With DFT-PBEsol, we obtain for Pt substituting for Cu in Hf4CuZn (P4/mmm) (1 in 4) a density of states within about 0.4 eV of the Fermi level of 0.673 states/eV per atom.

With DFT (LDA), we obtain for a neutral N interstitial in Sr3Ta4O12 (Im-3) (38-atom cell) a density of states within about 0.4 eV of the Fermi level of 0.090 states/eV per atom.

With DFT-PBEsol, we obtain for AlIr2Pt3 (No. 65) a density of states within about 0.4 eV of the Fermi level of 1.006 states/eV per atom.

With vdW-DF-cx, we obtain for Cu substituting for Ni (site 3 of 3) in Pt4PdNi3Ge8 (Cm) (1 in 6) a density of states within about 0.4 eV of the Fermi level of 0.317 states/eV per atom.

Calculations on BiHf6Pt (No. 200) with DFT-HSE06 yield a density of states within about 0.4 eV of the Fermi level of 0.594 states/eV per atom.

Calculations on Rh3Sn (No. 221) with DFT-r2SCAN yield a density of states within about 0.4 eV of the Fermi level of 0.972 states/eV per atom.

With HSE12s, we obtain for a neutral antimony self-interstitial in Sb3Sn4Te (No. 65) (simulation box of 32 atoms) a density of states within about 0.4 eV of the Fermi level of 0.386 states/eV per atom.

Calculations on a molybdenum-on-iron substitution (site 1 of 4) in Co4Fe4NiPt (No. 99) (1/16 substitution) with mBEEF yield a density of states within about 0.4 eV of the Fermi level of 0.531 states/eV per atom, a spin polarisation near the Fermi level of -34.10 % and a largest spin moment on one atom of 3.078 μB.

Calculations on Al6P5Sb (No. 156) with DFT-PBEsol yield a density of states within about 0.4 eV of the Fermi level of 0.066 states/eV per atom.

With DFT-HSE06, we obtain for Ti substituting for Hf (6-fold site) in Hf2Rh (Fd-3m) (1 in 16) a density of states within about 0.4 eV of the Fermi level of 0.640 states/eV per atom.

With vdW-DF-cx, we obtain for Nb4Ru5Zn (No. 123) a density of states within about 0.4 eV of the Fermi level of 1.020 states/eV per atom.

Calculations on Hf2ZrC2 (R-3m) with HISS yield a density of states within about 0.4 eV of the Fermi level of 0.384 states/eV per atom.

Calculations on a neutral La-on-Y antisite in LaYBC2 (I4mm) (25-atom cell) with SCAN+rVV10 yield a density of states within about 0.4 eV of the Fermi level of 0.260 states/eV per atom.

Calculations on BaGa (No. 139) with r2SCAN+SOC yield a density of states within about 0.4 eV of the Fermi level of 0.703 states/eV per atom.

With DFT-PBEsol, we obtain for a neutral Au vacancy in CrAu2 (I4/mmm) (24-atom cell) a density of states within about 0.4 eV of the Fermi level of 0.704 states/eV per atom, a net spin moment of the cell of 0.044 μB, a largest spin moment on one atom of 3.461 μB and a spin polarisation near the Fermi level of -1.00 %.

Calculations on In substituting for Au (site 3 of 5) in Au12Cu3Zn (P4/mmm) (8.33% In) with optB86b-vdW yield a density of states within about 0.4 eV of the Fermi level of 0.306 states/eV per atom.

With DFT-HSE06, we obtain for Co4NiSi9W (No. 160) a density of states within about 0.4 eV of the Fermi level of 0.226 states/eV per atom.

Calculations on a neutral phosphorus vacancy defect (site 2 of 3) in AgCu3P4Sr2 (No. 115) (simulation box of 30 atoms) with DFT-HSE06 yield a density of states within about 0.4 eV of the Fermi level of 0.277 states/eV per atom.

With DFT-PBEsol, we obtain for neutral molybdenum on the hafnium site (8-fold site) in Ge6Hf5Mo5 (No. 150) (simulation box of 32 atoms) a density of states within about 0.4 eV of the Fermi level of 0.690 states/eV per atom.

With DFT-HSE06, we obtain for a platinum-on-ruthenium substitution (site 4 of 4) in ordered Ta0.75Nb0.25Ru (No. 123) (doped with 12.5% platinum) a density of states within about 0.4 eV of the Fermi level of 0.587 states/eV per atom.

Calculations on Ti2CoNiGe2 (Pmc21) with r2SCAN+rVV10 yield a density of states within about 0.4 eV of the Fermi level of 0.675 states/eV per atom.

Calculations on a gold-on-palladium substitution in Ga2LaPdRh (No. 119) (1/5 substitution) with HSEsol yield a density of states within about 0.4 eV of the Fermi level of 0.450 states/eV per atom.

Calculations on a lanthanum-on-yttrium substitution in MgSc2YZn4 (No. 166) (doped with 14.3% lanthanum) with DFT-r2SCAN yield a density of states within about 0.4 eV of the Fermi level of 0.594 states/eV per atom.

With DFT-PBEsol, we obtain for a neutral aluminum vacancy defect (next to 10 Al and 2 Ti) in Al6Ti (No. 12) (simulation box of 56 atoms) a density of states within about 0.4 eV of the Fermi level of 0.648 states/eV per atom.